DFT results

Task: estimate the RPBE result for a dangling bond on an N atom bonded to three Ga, near the SiO2–GaN(1-100) interface (0.8 Å into the GaN from interface 1, total charge 0, reaction: N• + H2 → N-H + H) (remark: one path at one site in one model; not checked against measurements).
Answer: energy barrier from the initial state to the transition state 0.02 eV

Q: What does LDA give for Hf0.5Zr0.5O2:La (Pca2₁, 6.25% cation-site substitution, 1.56% of O sites vacant for charge balance) ((001) film, εxx = εyy = +3%, single SQS cell (Hf15Zr15La2O63)) (remark: not checked against measurements)?
A: The direction-averaged clamped-strain static permittivity is 27.3, the out-of-plane static relative permittivity of the film, strain-clamped is 27.8, the mean high-frequency relative permittivity is 5.27, the long-axis (a) static dielectric constant, strain-clamped is 22.9, the static dielectric tensor component ε22 at constant strain is 31.1 and the clamped static relative permittivity along the polar axis c is 27.8.

Task: estimate the r2SCAN result for a Ga atom (bonded to 4 O; 3.00 Å from the defect) at an O vacancy holding one H (charge -1; as H on metal; the missing O was bonded to 3 Ga; nearest metals Ga at 1.6 Å, In at 1.8 Å, Ga at 2.1 Å, Ga at 3.1 Å and Ga at 3.4 Å) in amorphous In-Ga mixed oxide with a molar In-to-Ga ratio of 1:5 (remark: such values missed their lab check; a learned potential made the glass; metals trap two of the electrons, and in HSE06 such forms are almost never as stable as charge +1).
Answer: gallium-71 quadrupolar coupling C_Q -19.6 MHz and η (EFG) 0.37

Task: estimate the rev-vdW-DF2//r²SCAN+rVV10 result for the reaction GeH4(g) → GeH3* + H* (dissociative adsorption) at two neighbouring rebonded atoms at a step's foot (bare Si and bare Si) on otherwise H-passivated Si(001)-2×1 surface with rebonded SB steps (slab model with a 4.73 nm² lateral cell) (remark: r2SCAN+rVV10 missed its lab check on barriers).
Answer: activation barrier relative to the adsorbed state 0.09 eV, relative energy of the transition state (zero = separated reactants) -0.28 eV and overall activation energy, largest rise from any state to a later one 0.09 eV

Task: estimate the ωB97M-V//ωB97X-D3(BJ) result for the SiBr2⁻ + O dissociation channel of isolated SiOBr2⁻ (remark: not checked against measurements).
Answer: ΔE of dissociation at 0 K 5.95 eV

Q: What does r2SCAN give for an In atom (neighbours O at 2.15, 2.20, 2.21, 2.22, 2.36 and 2.39 Å; nearest metal In at 3.23 Å) in amorphous In-Zn mixed oxide with a molar In-to-Zn ratio of 1:1 (pristine, quenched model 1) (remark: not checked against measurements; a learned potential made the glass)?
A: The initial-state contribution to the In 1s binding energy shift from the average over In atoms in the defect-free film is 0.45 eV.

Task: estimate the optB88-vdW//rev-vdW-DF2 result for the formation of cyclo[C(CH2CH3)(SiI)CHCHCHCH]* and I* from cyclo[C(CH2CH3)(SiI2)CHCHCHCH]* on the Si termination of IrSi(011) (lattice constants b < a < c) (remark: not checked against measurements).
Answer: reaction energy relative to isolated adsorbed species, without coadsorbate interactions -0.11 eV

Task: estimate the rev-vdW-DF2//r²SCAN+rVV10 result for Al(CH3)3 on a clean MgO(100) slab (associative (non-dissociative) adsorption at 0.71 nm⁻²) (remark: not checked against measurements; counts from the monomer, though the vapour can be largely dimers).
Answer: electronic adsorption energy ΔE_ads, exothermic negative -1.65 eV

Q: What does RPBE//rev-vdW-DF2 give for the reaction Ir(acac)3* → Ir(CH3C(O)CC(CH3)O)(acac)2* + H* on Ir(111) precovered with 5.0 O per nm² (1.61 nm² cell, acac: acetylacetonate) (remark: any barrier to entering the layer is left out)?
A: The ETS relative to the gas-phase reactant is 3.14 eV.

Task: estimate the PBE0-D3(BJ)//ωB97X-D3(BJ) result for the product complex of the gas-phase reaction Al(CH3CH(CH3)O)(CH3)2 + Si(OCH3)(OSiH3)3 → Al(CH3O)(CH3)2 + Si(OSiH3)3(OCH(CH3)2) (singlet; second reactant: a molecular model of a methoxy group; surface modeled: silica) (remark: not checked against measurements).
Answer: relative enthalpy ΔH at 298 K (isolated reactants taken as zero) -104.6 kJ/mol

Q: What does r2SCAN give for Ag diffusion along the Σ5(210)[001] STGB in fcc Cu (remark: this method missed its lab check)?
A: The total activation energy for diffusion along [001] is 1.22 eV, the total activation energy for diffusion along [1-20] is 1.22 eV, the activation energy difference relative to bulk diffusion, along the easiest direction is -0.58 eV and the difference between grain-boundary and bulk activation energies plus segregation energy (lowest-barrier direction) is -1.17 eV.

Q: What does r²SCAN+rVV10 give for rutile-structured TiO2 with 2 aluminum substituted for titanium and 1 missing oxygen atom per 16 formula units (film orientation: (101), biaxial strain: +2%, space group: P1, configuration: lowest in energy found, axes: ideal rutile cell) (remark: this method missed its lab check; the rutile cell can't hold a distortion that may lower it; for one orientation of the dopants; the cell is polar, so this may be a frozen ferroelectric's response; r2SCAN+rVV10 missed a lab check of how strain shifts anatase's soft mode; undoped rutile TiO2 comes out much too soft)?
A: The soft-mode frequency along the a axis is 80 cm⁻¹, the soft-mode frequency along the b axis is 80 cm⁻¹, the polar soft-mode frequency ωSM along c is 80 cm⁻¹, the soft-mode dielectric strength normalised to the sum over all polar phonons (E ∥ a) is 0.21, the proportion of the ionic dielectric response along b arising from the soft phonon is 0.27 and the soft-mode fraction of the ionic dielectric constant along c is 0.47.